DFT results

Compound	Space group	Case	Functional	Remark	Result
Ba₅YC₆	#12	external pressure of 1 GPa	PBEsol	doubtful: the result may have an error that comes from the set-up or the analysis	longest Ba bond length in the first coordination shell 3.106 angstrom
Ca₆AlSnO₂	#225	-	r2SCAN	-	length of lattice vector a 9.652 angstrom; ρ_calc 3.088 g/cm^3; mean nearest-neighbour distance 2.613 angstrom; shortest Sn–X distance (X in the first shell) 3.413 angstrom; longest Sn bond length in the first coordination shell 3.413 angstrom
IrSb	#216	-	r²SCAN+SOC	-	near-Fermi-level density of states (DOS, window half-width ≈ 0.2 eV) 0.596 states/eV per atom; mean carrier speed at the Fermi energy 7.141 10⁵ m/s; ΔE (vs. P63/mmc phase) 422.6 meV per atom
AgAu₂PSe₄	#121	-	SCAN0	-	V/N 24.0 A^3/atom
Ti₃SbO₂	#164	external pressure of 6 GPa	LDA+U	-	near-Fermi-level density of states (DOS, window half-width ≈ 0.2 eV) 0.784 states/eV per atom
CdZn₂Se₂Te	#156	-	SCAN	-	theoretical electronic band gap 0.21 eV
LaSH	#187	external pressure of 6 GPa	LDA	-	conduction-band effective mass 0.34 m₀
Ca₄CdSn₂	#166	-	LDA	-	V/N 28.8 A^3/atom
NbCu2CoAl2	Pmma	+1% uniaxial strain along [010]	r2SCAN	-	longest Cu bond length in the first coordination shell 3.026 angstrom; average transverse strain -0.433 %
TaRuFeIn	F-43m	-	HSE12s	-	V/N 15.0 A^3/atom
NaCd₂InS₄	#42	-	B1WC	-	theoretical electronic band gap 2.53 eV
Pb₃SnSe₂Te₂	#123	-	LAK	doubtful: it includes the strain energy of another functional's geometry	formation energy per atom -0.44 eV atom⁻¹